Computed values

Calculations on La2CuSi in Amm2, #38 with DFT (r2SCAN) yield a mean atomic volume of 25.8 Å³ per atom. With DFT (r2SCAN), we obtain for orthorhombic Er5Si4 an ω_p of 1.72 eV, a Fermi-surface rms average of v_F of 1.94 ×10⁵ m/s, a resistivity–mean free path product (ρλ) of 35.2 ×10⁻¹⁶ Ω m², a minimum plasma frequency of 1.31 eV, a max. plasma freq. of 1.91 eV and a figure of merit ρλ along the optimal transport axis of 29.8 ×10⁻¹⁶ Ω m².